Computed values

orthorhombic CdSiAsP (No. 24) was studied in HSE06 hybrid DFT, where its calculated minimum vertical gap between the valence and conduction bands equals 1.85 eV and its calculated electronic band gap E_g with SOC included equals 1.83 eV.
tetragonal NaZnAs (No. 129) was studied in HSE06 hybrid DFT, where its calculated minimum vertical gap between the valence and conduction bands equals 1.22 eV and its calculated electronic band gap E_g with SOC included equals 1.13 eV.
orthorhombic RbTl2MgF5 (No. 71) was studied in HSE06 hybrid DFT, where its calculated minimum vertical gap between the valence and conduction bands equals 4.69 eV, its calculated electronic band gap E_g with SOC included equals 4.44 eV and its calculated smallest direct gap including spin–orbit coupling (SOC) equals 4.54 eV.
Within HSE06 hybrid DFT, monoclinic TlBeCl3 (No. 12) is found to have a calculated minimum vertical gap between the valence and conduction bands of 4.93 eV, a calculated electronic band gap E_g with SOC included of 4.59 eV and a calculated smallest direct gap including spin–orbit coupling (SOC) of 4.59 eV.
trigonal GdFe3(BO3)4 (No. 152) was studied in HSE06 hybrid DFT, where its calculated minimum vertical gap between the valence and conduction bands equals 3.76 eV.
Within r2SCAN meta-GGA, Gd2SeCl4 (C2/c) is found to have a calculated minimum vertical gap between the valence and conduction bands of 2.46 eV.
Within r2SCAN meta-GGA, trigonal K3YAs2O6 (No. 164) is found to have a calculated minimum vertical gap between the valence and conduction bands of 4.30 eV.
orthorhombic KY(BH4)4 (No. 63) was studied in HSE06 hybrid DFT, where its calculated minimum vertical gap between the valence and conduction bands equals 7.32 eV and its calculated electronic band gap E_g with SOC included equals 7.31 eV.
trigonal Li2ZnSe2 (No. 156) was studied in HSE06 hybrid DFT, where its calculated minimum vertical gap between the valence and conduction bands equals 2.51 eV and its calculated electronic band gap E_g with SOC included equals 2.42 eV.
orthorhombic Ba2NbMoN5 (No. 36) was studied in HSE06 hybrid DFT, where its calculated minimum vertical gap between the valence and conduction bands equals 2.71 eV and its calculated electronic band gap E_g with SOC included equals 2.43 eV.
monoclinic AlTaO4 (No. 14) was studied in HSE06 hybrid DFT, where its calculated minimum vertical gap between the valence and conduction bands equals 4.01 eV, its calculated electronic band gap E_g with SOC included equals 3.97 eV and its calculated smallest direct gap including spin–orbit coupling (SOC) equals 3.97 eV.
Within HSE06 hybrid DFT, Y3O2(SeO3)2Cl (Pnma) is found to have a calculated minimum vertical gap between the valence and conduction bands of 5.87 eV and a calculated electronic band gap E_g with SOC included of 5.85 eV.
orthorhombic MgCdS2 (No. 31) was studied in HSE06 hybrid DFT, where its calculated minimum vertical gap between the valence and conduction bands equals 2.85 eV and its calculated electronic band gap E_g with SOC included equals 2.76 eV.
K2PbCoO4 (I-4) was studied in HSE06 hybrid DFT, where its calculated minimum vertical gap between the valence and conduction bands equals 1.33 eV and its calculated electronic band gap E_g with SOC included equals 1.12 eV.
monoclinic C14H18Cl3NO2S (No. 4) was studied in r²SCAN+rVV10, where its calculated minimum vertical gap between the valence and conduction bands equals 3.75 eV.
Ca4LaO(BO3)3 (Cm) was studied in GW (G0W0 from r²SCAN), where its calculated minimum vertical gap between the valence and conduction bands equals 7.19 eV, its Z factor at the valence band edge equals 0.79, its Z(CBM) equals 0.86, its calculated electronic band gap E_g with SOC included equals 7.19 eV and its calculated smallest direct gap including spin–orbit coupling (SOC) equals 7.19 eV.
monoclinic FrHBrCl (No. 6) was studied in HSE06 hybrid DFT, where its calculated minimum vertical gap between the valence and conduction bands equals 5.51 eV, its calculated electronic band gap E_g with SOC included equals 5.32 eV and its calculated smallest direct gap including spin–orbit coupling (SOC) equals 5.32 eV.
orthorhombic KBeCrS3 (No. 63) was studied in r2SCAN meta-GGA, where its calculated minimum vertical gap between the valence and conduction bands equals 1.73 eV.
orthorhombic Cs2HgGaI3 (No. 71) was studied in HSE06 hybrid DFT, where its calculated minimum vertical gap between the valence and conduction bands equals 0.17 eV, its calculated electronic band gap E_g with SOC included equals 0.31 eV and its calculated smallest direct gap including spin–orbit coupling (SOC) equals 0.32 eV.
orthorhombic BaGa2O3S (No. 44) was studied in HSE06 hybrid DFT, where its calculated minimum vertical gap between the valence and conduction bands equals 4.38 eV and its calculated electronic band gap E_g with SOC included equals 4.38 eV.
Within HSE06 hybrid DFT, monoclinic Li4CuOsO6 (No. 5) is found to have a calculated minimum vertical gap between the valence and conduction bands of 1.39 eV.
Within HSE06 hybrid DFT, triclinic C10H24Cl4CuN4S2 (No. 2) is found to have a calculated minimum vertical gap between the valence and conduction bands of 3.06 eV.
Within r2SCAN meta-GGA, CsBaRhH6 (F-43m) is found to have a calculated minimum vertical gap between the valence and conduction bands of 3.13 eV.
rhombohedral Na3Tl3CrO8 (No. 166) was studied in HSE06 hybrid DFT, where its calculated minimum vertical gap between the valence and conduction bands equals 1.69 eV and its calculated electronic band gap E_g with SOC included equals 1.69 eV.
monoclinic C8H4N8Tl2 (No. 15) was studied in HSE06 hybrid DFT, where its calculated minimum vertical gap between the valence and conduction bands equals 3.92 eV, its calculated electronic band gap E_g with SOC included equals 3.69 eV and its calculated smallest direct gap including spin–orbit coupling (SOC) equals 3.90 eV.
monoclinic Tl3YbS3 (No. 11) was studied in HSE06 hybrid DFT, where its calculated minimum vertical gap between the valence and conduction bands equals 1.57 eV.
Al4(PO4)3(OH)3 (C2/c) was studied in HSE06 hybrid DFT, where its calculated minimum vertical gap between the valence and conduction bands equals 7.80 eV and its calculated electronic band gap E_g with SOC included equals 7.76 eV.
Within HSE06 hybrid DFT, monoclinic C7H4O3Pb (No. 14) is found to have a calculated minimum vertical gap between the valence and conduction bands of 3.68 eV, a calculated electronic band gap E_g with SOC included of 3.55 eV and a calculated smallest direct gap including spin–orbit coupling (SOC) of 3.63 eV.
Within HSE06 hybrid DFT, trigonal Sr3P6O6N8 (No. 147) is found to have a calculated minimum vertical gap between the valence and conduction bands of 6.02 eV and a calculated electronic band gap E_g with SOC included of 6.01 eV.
Within HSE06 hybrid DFT, CsCrP2SeS6 (C2) is found to have a calculated minimum vertical gap between the valence and conduction bands of 3.11 eV.
Within HSE06 hybrid DFT, monoclinic Tl3PaF7 (No. 8) is found to have a calculated minimum vertical gap between the valence and conduction bands of 2.00 eV.
Within HSE06 hybrid DFT, rhombohedral Cs2TlGa3F12 (No. 166) is found to have a calculated minimum vertical gap between the valence and conduction bands of 6.24 eV, a calculated electronic band gap E_g with SOC included of 6.04 eV and a calculated smallest direct gap including spin–orbit coupling (SOC) of 6.13 eV.